{"compound": "Ru₆MoSi₆", "space_group": "P6/mmm", "method": "DFT (PBE)", "enthalpy of formation [eV atom⁻¹]": -0.25}
{"compound": "ScMn₅Fe₂O₁₂", "space_group": "C2/m", "method": "PBE+U", "enthalpy of formation [eV atom⁻¹]": -2.04}
{"compound": "AlBNAs", "space_group": "P6̄m2", "method": "PBE+D3(BJ)", "enthalpy of formation [eV atom⁻¹]": -0.14}
{"compound": "GeMg₂Se₃", "space_group": "P3̄m1", "method": "PET-OMat-S (machine-learned potential)", "enthalpy of formation [eV atom⁻¹]": -0.87}
{"compound": "Li₄CuMnO₄", "space_group": "P2/m", "method": "revPBE", "remark": "doubtful: it includes the strain energy of another functional's geometry", "enthalpy of formation [eV atom⁻¹]": -1.35}
{"compound": "ZrSiO₄ (zirconium(IV) silicate)", "space_group": "P2", "method": "DFT (PBE)", "remark": "doubtful: it includes the strain energy of another functional's geometry", "enthalpy of formation [eV atom⁻¹]": -3.01, "experiment": "ZrSiO4 (zircon, I41/amd): formation enthalpy -3.5125 eV/atom"}
{"compound": "ZrS₂ (zirconium disulphide)", "space_group": "Pa3̄", "method": "DFT (PBEsol)", "enthalpy of formation [eV atom⁻¹]": -1.34, "experiment": "ZrS2 (hexagonal, P-3m1): formation enthalpy -577.4 kJ/mol (298 K)"}
{"compound": "Pb3Se2Te", "space_group": "C2/m", "system": "C2/m order", "method": "DFT (PBE)", "enthalpy of formation [eV atom⁻¹]": -0.50}
{"compound": "rock-salt LaN", "space_group": "Fm-3m", "method": "DFT (PBE)", "enthalpy of formation [eV atom⁻¹]": -1.31, "experiment": "formation enthalpy -301.5 kJ/mol (298 K)"}
{"compound": "GeBiInSe₄", "space_group": "I4̄m2", "method": "DFT (PBEsol)", "enthalpy of formation [eV atom⁻¹]": -0.26}
{"compound": "HfWVC₂", "space_group": "R3m", "method": "PET-OMat-S (machine-learned potential)", "enthalpy of formation [eV atom⁻¹]": -0.45}
{"compound": "ScIn₂GaO₆", "space_group": "R3̄", "system": "R3̄ ordering, 100% unlike pairs", "method": "SevenNet-0+D3(BJ) (machine-learned potential)", "enthalpy of formation [eV atom⁻¹]": -2.20}
{"compound": "SnWO₅", "space_group": "I4mm", "method": "DFT (PBE)", "enthalpy of formation [eV atom⁻¹]": -1.71}
{"compound": "Cu₃S₂Se", "space_group": "P6̄m2", "method": "DFT (PBE)", "enthalpy of formation [eV atom⁻¹]": -0.12}
{"compound": "Pb₃Si", "space_group": "P3m1", "method": "DFT (PBEsol)", "enthalpy of formation [eV atom⁻¹]": 0.45}
{"compound": "Ge2Y2Te5", "space_group": "P-3m1", "method": "r²SCAN+rVV10", "remark": "doubtful: it includes the strain energy of another functional's geometry", "enthalpy of formation [eV atom⁻¹]": -0.88}
{"compound": "HfSiC₂", "space_group": "P6₃mc", "method": "DFT (r2SCAN)", "enthalpy of formation [eV atom⁻¹]": -0.19}
{"compound": "RbLaAl₂As₂", "space_group": "Pm", "method": "MS2", "remark": "doubtful: it includes the strain energy of another functional's geometry", "enthalpy of formation [eV atom⁻¹]": -0.51}
{"compound": "CsKWF₆", "space_group": "P4₂/mmc", "method": "PET-MAD-S 1.6 (machine-learned potential)", "enthalpy of formation [eV atom⁻¹]": -2.81}
{"compound": "Cr2Tl", "space_group": "I4/mmm", "method": "SevenNet-l3i5 (machine-learned potential)", "enthalpy of formation [eV atom⁻¹]": 0.53}
{"compound": "Zn3InScO6", "space_group": "R3m", "method": "MACE-MPA-0 (machine-learned potential)", "enthalpy of formation [eV atom⁻¹]": -2.04}
{"compound": "W₄N₃", "space_group": "I4/mmm", "method": "PET-OMat-S (machine-learned potential)", "enthalpy of formation [eV atom⁻¹]": 0.00}
{"compound": "ordered InP₀.₆As₀.₄", "space_group": "I4̄m2", "method": "PBE+D3", "remark": "doubtful: it includes the strain energy of another functional's geometry", "enthalpy of formation [eV atom⁻¹]": -0.22}
{"compound": "ordered Bi₂S₁.₅Te₁.₅", "space_group": "R3m", "method": "DFT (r2SCAN)", "remark": "doubtful: it includes the strain energy of another functional's geometry", "enthalpy of formation [eV atom⁻¹]": -0.33}